Simulation summary

- Ga2Ir5Sr2 (10-11) surface in R-3m: r²SCAN (remark: on (10−11), with the saddle 0.60 eV below the gas) E_a(N2(g) dissociative adsorption, r2SCAN) 0.00 eV
- Mn2GaC MAX phase in P63/mmc, (10-10) surface: r²SCAN (remark: on (10−10), next to Ga and Mn) E_a(N2(g) dissociative adsorption, r2SCAN) 2.41 eV, E_a(N2* dissociation, r2SCAN) 2.50 eV, energy of the N2 dissociation transition state with the r2SCAN functional 2.410 eV, N2 dissociated-state energy with the fragments next to each other (r2SCAN meta-GGA) 0.43 eV
- trivanadium tetrasulfide (V3S4) in C2/m, (001)-oriented surface: r²SCAN (remark: on the first side of (001), next to V) E_a(N2(g) dissociative adsorption, r2SCAN) 0.91 eV, N2 dissociated-state energy with the fragments next to each other (r2SCAN meta-GGA) -1.56 eV
- SnIn2Ni6Nd7 (001) surface in Amm2: r²SCAN (remark: on the second side of (001), with the saddle 0.33 eV below the gas) E_a(N2(g) dissociative adsorption, r2SCAN) 0.00 eV
- CoHfP (210) surface in Pnma: r²SCAN (remark: on (210), next to Co and Hf) E_a(N2(g) dissociative adsorption, r2SCAN) 1.31 eV
- WTiC2 (10-10) surface in P63/mmc: r²SCAN (remark: on (10−10), next to C and W) E_a(N2(g) dissociative adsorption, r2SCAN) 0.35 eV, E_a(N2* dissociation, r2SCAN) 1.50 eV, energy of the N2 dissociation transition state with the r2SCAN functional 0.35 eV, N2 dissociated-state energy with the fragments next to each other (r2SCAN meta-GGA) -1.77 eV
- Ir3YB (110) surface in Cm: r²SCAN (remark: on the YIr2 side of (110), with the saddle 0.18 eV below the gas) E_a(N2(g) dissociative adsorption, r2SCAN) 0.00 eV